Simulation summary

crystal, case, method, remark, result
bare W(110), "reaction Mo(NMe2)4 → Mo(NMe2)3* + NMe2* (Mo(NMe2)4 = tetrakis(dimethylamido)molybdenum) at a full inhibitor layer of bis(dimethylamino)dimethylsilane (bound by SiMe2(NMe2)2 → SiC4H12N* + C2H6N*; 1.3 per nm²), less one molecule per cell,, 1.48 nm² cell, gas at 10 Pa", transition-state theory on optB88-vdW//r²SCAN+rVV10, "not checked against measurements; the inhibitors move aside, over an unknown barrier; with estimated vibrations", "log10 of the net rate per site in s⁻¹, ignoring competing reactions (150 °C) 4.1; log10 of the net rate per site in s⁻¹, ignoring competing reactions (250 °C) 4.0; log10 of the net rate per site in s⁻¹, ignoring competing reactions (350 °C) 3.7"
"SiOCH, modeled as methylated amorphous SiO2 with 2.8 Si-CH3 and 1.4 OH per nm²", "reaction O-H* + benzaldehyde → O-(benzaldehyde·H)*, 1.45 nm² cell, gas at 10 Pa", transition-state theory on rev-vdW-DF2//r²SCAN+rVV10, "this method missed its lab check on sticking probabilities; a lower, reacted state exists; one patch of a glass that a learned potential made; the product can fall back, so it assumes a further step that takes 1 s; the slab may have a lower form", "log10 of the net rate per site in s⁻¹, ignoring competing reactions (150 °C) -10.6; log10 of the net rate per site in s⁻¹, ignoring competing reactions (250 °C) -10.9; log10 of the net rate per site in s⁻¹, ignoring competing reactions (350 °C) -11.4; log10 of the net rate per site in s⁻¹, ignoring competing reactions (450 °C) -11.8"
clean Cu(111), "reaction [C5H4N]* + Ru(EtCp)2 → EtCp* + [C5H4N]Ru(EtCp)* (Ru(EtCp)2 = bis(ethylcyclopentadienyl)ruthenium) at a full inhibitor layer of pyridine (bound by pyridine → C5H4N* + ½ H2; 4.7 per nm²), less one molecule per cell,, 1.48 nm² cell, gas at 10 Pa", transition-state theory on optB88-vdW//r²SCAN+rVV10, "not checked against measurements; from a constrained structure, not a true saddle; the final products' energy is unknown; with estimated vibrations", "log10 of the net rate per site in s⁻¹, ignoring competing reactions (150 °C) -44.4; log10 of the net rate per site in s⁻¹, ignoring competing reactions (250 °C) -36.0; log10 of the net rate per site in s⁻¹, ignoring competing reactions (350 °C) -30.3"
bare Ru(0001), "reaction HfCp(NMe2)3 → Hf(C5H5)(NMe2)2* + NMe2* (HfCp(NMe2)3 = (cyclopentadienyl)tris(dimethylamido)hafnium) at a full inhibitor layer of pyridine (bound by pyridine → pyridine*; 2.5 per nm²), 1.57 nm² cell, gas at 10 Pa", transition-state theory on optB88-vdW//r²SCAN+rVV10, "not checked against measurements; the inhibitors move aside, over an unknown barrier; the product can fall back, so it assumes a further step that takes 1 s; with estimated vibrations", "log10 of the net rate per site in s⁻¹, ignoring competing reactions (150 °C) -15.4; log10 of the net rate per site in s⁻¹, ignoring competing reactions (250 °C) -16.4; log10 of the net rate per site in s⁻¹, ignoring competing reactions (350 °C) -17.0"
amorphous HfO2 with 6.7 OH per nm², "reaction OH* + AcOH → OAc* + H2O (AcOH = acetic acid), 1.19 nm² cell, gas at 10 Pa", transition-state theory on r²SCAN+rVV10, this method missed its lab check on sticking probabilities; one patch of a glass that a learned potential made; with estimated vibrations, "log10 of the net rate per site in s⁻¹, ignoring competing reactions (150 °C) 4.5; log10 of the net rate per site in s⁻¹, ignoring competing reactions (250 °C) 4.5; log10 of the net rate per site in s⁻¹, ignoring competing reactions (350 °C) 4.4; log10 of the net rate per site in s⁻¹, ignoring competing reactions (450 °C) 4.4"
amorphous Si3N4 with 4.3 NH2 and 4.3 NH per nm², "reaction N-H* + HfCp(NMe2)3 → N-Hf(C5H5)(NMe2)2* + HNMe2 (HfCp(NMe2)3 = (cyclopentadienyl)tris(dimethylamido)hafnium) at a full inhibitor layer of benzotriazole (bound by benzotriazole + NH2* → C6H4N3* + NH3; 3.4 per nm²), 1.16 nm² cell, gas at 10 Pa", transition-state theory on optB88-vdW//r²SCAN+rVV10, "not checked against measurements; from a constrained structure, not a true saddle; its edge-sharing tetrahedra may be unusually reactive; one patch of a glass that a learned potential made; the final products' energy is unknown; the slab has a lower form; with estimated vibrations", "log10 of the net rate per site in s⁻¹, ignoring competing reactions (150 °C) -59.5; log10 of the net rate per site in s⁻¹, ignoring competing reactions (250 °C) -48.9; log10 of the net rate per site in s⁻¹, ignoring competing reactions (350 °C) -41.7"
a-Ta2O5 (4.7 OH/nm²), "reaction O-H* + MoO2Br2 → O-MoO2Br* + HBr, 1.27 nm² cell, gas at 10 Pa", transition-state theory on rev-vdW-DF2//r²SCAN+rVV10, this method missed its lab check on sticking probabilities; a lower path may exist; includes a surface proton's move; one patch of a glass that a learned potential made; the product isn't quite the equation's; the slab has a lower form; with estimated vibrations, "log10 of the net rate per site in s⁻¹, ignoring competing reactions (150 °C) 4.2; log10 of the net rate per site in s⁻¹, ignoring competing reactions (250 °C) 4.1; log10 of the net rate per site in s⁻¹, ignoring competing reactions (350 °C) 3.9; log10 of the net rate per site in s⁻¹, ignoring competing reactions (450 °C) 3.5"
"a-Si2N2O with NH2, OH and NH surface densities of 1.7, 3.4 and 3.4 nm⁻²", "reaction O-H* + HfCl4 → O-HfCl3* + HCl at a full inhibitor layer of (dimethylamino)trimethylsilane (bound by SiMe3(NMe2) + H* → SiC3H9* + C2H7N; 2.5 per nm²), less one molecule per cell,, 1.18 nm² cell, gas at 10 Pa", transition-state theory on ωB97M-V//r²SCAN+rVV10, not checked against measurements; its edge-sharing tetrahedra may be unusually reactive; no saddle was found; one patch of a glass that a learned potential made; the products lie above the transition state; the slab has a lower form; with estimated vibrations, "log10 of the net rate per site in s⁻¹, ignoring competing reactions (150 °C) 3.6; log10 of the net rate per site in s⁻¹, ignoring competing reactions (250 °C) 3.2; log10 of the net rate per site in s⁻¹, ignoring competing reactions (350 °C) 2.6"
"monoclinic ZrO2(-111), hydroxylated (4.5 bridging OH per nm²)", "reaction MoOCl4 → MoOCl3* + Cl*, 1.33 nm² cell, gas at 10 Pa", transition-state theory on r²SCAN+rVV10, "this method missed its lab check on sticking probabilities; includes a rearrangement of the surface; other bonds change too; the product can fall back, so it assumes a further step that takes 1 s; with estimated vibrations", "log10 of the net rate per site in s⁻¹, ignoring competing reactions (150 °C) 1.1; log10 of the net rate per site in s⁻¹, ignoring competing reactions (250 °C) 0.8; log10 of the net rate per site in s⁻¹, ignoring competing reactions (350 °C) 0.7; log10 of the net rate per site in s⁻¹, ignoring competing reactions (450 °C) 0.5"
amorphous Al2O3 with 7.2 × 10¹⁴ F atoms/cm², "reaction F* + SiMe3(NMe2) → NMe2* + SiMe3F (SiMe3(NMe2) = (dimethylamino)trimethylsilane), 1.11 nm² cell, gas at 10 Pa", transition-state theory on optB88-vdW//r²SCAN+rVV10, r2SCAN+rVV10 missed its lab check on sticking probabilities; one patch of a glass that a learned potential made; other bonds change too; the slab has a lower form, "log10 of the net rate per site in s⁻¹, ignoring competing reactions (150 °C) -9.6; log10 of the net rate per site in s⁻¹, ignoring competing reactions (250 °C) -4.3; log10 of the net rate per site in s⁻¹, ignoring competing reactions (350 °C) -1.7; log10 of the net rate per site in s⁻¹, ignoring competing reactions (450 °C) -1.6"
clean TiN(100), "reaction [C2F3O2]* + Ru(tmm)(CO)3 → [C2F3O2]Ru(tmm)(CO)2* + CO (Ru(tmm)(CO)3 = tricarbonyl(trimethylenemethane)ruthenium) at a full inhibitor layer of CF3COOH (bound by CF3COOH → C2O2F3* + ½ H2; 5.6 per nm²), 1.78 nm² cell, gas at 10 Pa", transition-state theory on rev-vdW-DF2//r²SCAN+rVV10, "not checked against measurements; from a constrained structure, not a true saddle; its electronic state is in doubt; the final products' energy is unknown; with estimated vibrations", "log10 of the net rate per site in s⁻¹, ignoring competing reactions (150 °C) -97.6; log10 of the net rate per site in s⁻¹, ignoring competing reactions (250 °C) -79.4; log10 of the net rate per site in s⁻¹, ignoring competing reactions (350 °C) -67.0"